[rVV10] PbBrI (R-3m), +2% biaxial strain in the (0001) plane, other dimensions held (remark: without LO-TO splitting): highest Γ-point phonon frequency = 123 cm⁻¹